{"formula": "Ca3Zr2O4", "sg": "P-3m1", "xc": "DFT (r2SCAN)", "magnetization M [Bohr magnetons per atom]": 0.00}
{"formula": "monoclinic SbTe3", "sg": "C2/m", "xc": "r²SCAN+rVV10", "crystal density [g/cm3]": 6.22, "energy relative to competing phases [meV per atom]": 24, "cohesive energy per atom [eV/atom]": 2.63, "DOS at the Fermi level [per eV per atom]": 0.27}
{"formula": "orthorhombic Nb4SiC2", "sg": "Cmcm", "xc": "DFT (r2SCAN)", "heat of formation [eV/atom]": -0.67}
{"formula": "K4Ti2NH2OF15", "sg": "P1", "xc": "DFT (r2SCAN)", "heat of formation [eV/atom]": -2.85}
{"formula": "tetragonal LiCd2InTe4(110) surface", "sg": "I-4", "xc": "DFT (r2SCAN)", "surface energy σ [J/m2]": 0.40}
{"formula": "rhombohedral VMo2Cr", "sg": "R-3m", "xc": "DFT (r2SCAN)", "volume [Å3/atom]": 14.3}
{"formula": "monoclinic Ni4Co3V9B18N18Cl32", "sg": "Cm", "xc": "r²SCAN+rVV10", "remark": "the magnetic order is undecided", "magnetization M [Bohr magnetons per atom]": 0.12}
{"formula": "KV4S8", "sg": "P-6m2", "xc": "DFT (r2SCAN)", "B_0 [GPa]": 32}
{"formula": "TcOsSb4", "sg": "P2/m", "xc": "DFT (r2SCAN)", "elastic shear modulus [GPa]": 81, "E-modulus [GPa]": 201}
{"formula": "tetragonal K2ReCl2F4", "sg": "I4/mmm", "xc": "DFT (r2SCAN)", "heat of formation [eV/atom]": -2.38}
{"formula": "ScZrPt2GeAs", "sg": "P21/m", "xc": "r²SCAN+D4", "crystal density [g/cm3]": 10.99, "energy relative to competing phases [meV per atom]": 75, "DOS at the Fermi level [per eV per atom]": 0.07}
{"formula": "hexagonal Ga", "sg": "P6/mmm", "xc": "DFT (r2SCAN)", "crystal density [g/cm3]": 5.42, "cohesive energy per atom [eV/atom]": 2.68, "DOS at the Fermi level [per eV per atom]": 0.377, "lab value": "Ga (Cmce): density = 5.904 g/cm³ (near STP), cohesive energy = 2.82 eV per atom (sublimation energy)"}